Simulation summary

r2SCAN meta-GGA run on Y2NiPdC in P4/mmm, tetragonal finished: nearest neighbours (Ni–C) = 1.80 Å, nearest neighbours (Y–C) = 2.48 Å, nearest neighbours (Y–Pd) = 3.07 Å
r2SCAN meta-GGA run on MoPt6Zn in P4/mmm, tetragonal finished: nearest neighbours (Pt–Pt) = 2.73 Å, nearest neighbours (Mo–Pt) = 2.74 Å, nearest neighbours (Pt–Zn) = 2.77 Å
r2SCAN meta-GGA run on Sr2Zn3Al4Ge in P-4m2 finished: nearest neighbours (Zn–Al) = 2.56 Å, nearest neighbours (Al–Ge) = 2.61 Å, nearest neighbours (Sr–Al) = 3.32 Å
r²SCAN+U+rVV10 run on CsAgMoBr6 in C2, monoclinic finished: nearest neighbours (Mo–Br) = 2.59 Å, nearest neighbours (Ag–Br) = 2.63 Å, nearest neighbours (Cs–Br) = 3.54 Å
r²SCAN+rVV10 run on CaAs in P-62m finished: nearest neighbours (As–As) = 2.50 Å, nearest neighbours (Ca–As) = 2.97 Å
r2SCAN meta-GGA run on U3Au3Sn4 in I-43d, cubic finished: nearest neighbours (Au–Sn) = 2.81 Å, nearest neighbours (U–Au) = 3.06 Å
r²SCAN+rVV10 run on BaAgSb in P63/mmc, hexagonal finished: nearest neighbours (Ag–Sb) = 2.80 Å, nearest neighbours (Ba–Ag) = 3.62 Å
r2SCAN meta-GGA run on Zr6PdPt in I4/mmm finished: nearest neighbours (Zr–Pd) = 2.89 Å, nearest neighbours (Zr–Pt) = 2.89 Å, nearest neighbours (Zr–Zr) = 3.12 Å
r²SCAN+rVV10 run on perrhenyl fluoride in P2/c, monoclinic finished: nearest neighbours (Re–O) = 1.68 Å, nearest neighbours (Re–F) = 2.14 Å
r2SCAN meta-GGA run on BaRu2Ga9 in P6/mmm, hexagonal finished: nearest neighbours (Ru–Ga) = 2.36 Å, nearest neighbours (Ba–Ga) = 3.53 Å
r2SCAN meta-GGA run on Ho5Au2Bi in I4/mcm, tetragonal finished: nearest neighbours (Ho–Au) = 2.98 Å, nearest neighbours (Ho–Bi) = 3.25 Å
r2SCAN meta-GGA run on CaYPt2P2 in P-3m1, trigonal finished: nearest neighbours (Pt–P) = 2.36 Å, nearest neighbours (Y–Pt) = 3.05 Å, nearest neighbours (Ca–P) = 3.13 Å
r2SCAN meta-GGA run on Na6OTe2 in P-3m1, trigonal finished: nearest neighbours (Na–O) = 2.27 Å, nearest neighbours (Na–Te) = 3.25 Å
r2SCAN meta-GGA run on NaBeN in Cmce, orthorhombic finished: nearest neighbours (Be–N) = 1.64 Å, nearest neighbours (Na–N) = 2.54 Å
r2SCAN meta-GGA run on LiPaN2 in I41/amd, tetragonal finished: nearest neighbours (Li–N) = 2.26 Å, nearest neighbours (Pa–N) = 2.26 Å
r²SCAN+rVV10 run on C3H16F7N in P63, hexagonal finished: nearest neighbours (H–F) = 0.96 Å, nearest neighbours (H–N) = 1.02 Å, nearest neighbours (C–H) = 1.08 Å
r²SCAN+rVV10 run on Cs3VO3S in P21/m finished: nearest neighbours (V–O) = 1.69 Å, nearest neighbours (V–S) = 2.24 Å, nearest neighbours (Cs–O) = 2.91 Å
r2SCAN meta-GGA run on Ba4RhAu2 in C2/m finished: nearest neighbours (Ba–Rh) = 3.05 Å, nearest neighbours (Ba–Au) = 3.24 Å
r2SCAN meta-GGA run on NiIr2Ga3 in P-3m1, trigonal finished: nearest neighbours (Ni–Ga) = 2.50 Å, nearest neighbours (Ir–Ga) = 2.54 Å
r2SCAN meta-GGA run on Zn7Ga in Fm-3m, cubic finished: nearest neighbours (Zn–Ga) = 2.75 Å, nearest neighbours (Zn–Zn) = 2.75 Å
r²SCAN+rVV10 run on La4SnSiTe2 in P2/m, monoclinic finished: nearest neighbours (La–Si) = 3.11 Å, nearest neighbours (La–Sn) = 3.19 Å, nearest neighbours (La–Te) = 3.27 Å
r2SCAN meta-GGA run on Rb3NaSi4 in P21/c, monoclinic finished: nearest neighbours (Si–Si) = 2.39 Å, nearest neighbours (Na–Si) = 3.05 Å, nearest neighbours (Rb–Si) = 3.42 Å
r2SCAN meta-GGA run on Zr3GaAl3 in C2/m, monoclinic finished: nearest neighbours (Ga–Al) = 2.52 Å, nearest neighbours (Al–Al) = 2.56 Å, nearest neighbours (Zr–Al) = 2.83 Å
r2SCAN meta-GGA run on RbSb(CO3)2 in C2/c, monoclinic finished: nearest neighbours (C–O) = 1.23 Å, nearest neighbours (Sb–O) = 2.13 Å, nearest neighbours (Rb–O) = 2.89 Å